With r²SCAN+rVV10, we obtain for Ta_3/NH-TiN(111) (full NH layer on the next N sites) (lowest form found, including any reaction with the surface) (remark: this method missed its lab check; it reacts with the surface, and a lower structure may well be missing; an idealized termination) a binding energy per atom relative to isolated adatoms (positive = bound) of -0.03 eV and an energy per atom relative to the bulk metal of -0.01 eV.